Computed values

GGA-PBEsol predicts that La2AsPO8 (I-4) (+1% uniaxial strain along [100]) has a strain energy of 0.368 meV/atom and a σ_uniaxial (tensile > 0) of 0.980 GPa. PET-OMAD-S (machine-learned potential) gives TlInB₂O₆ (R3̄) (-1% biaxial strain in the (11-20) plane) a strain energy of 1.496 meV/atom and an avg. in-plane stress (+ = tension) of -2.181 GPa. GGA-PBEsol gives AgCuPS₄ (I4̄) (+1.5% biaxial strain in the (001) plane, other dimensions held) a strain energy of 2.387 meV/atom and an avg. in-plane stress (+ = tension) of 1.343 GPa. MACE-MPA-0 (machine-learned potential) predicts that TiTaFeCo (F4̄3m) (-3% biaxial strain in the (001) plane) has a strain energy of 14.35 meV/atom and an avg. in-plane stress (+ = tension) of -5.323 GPa.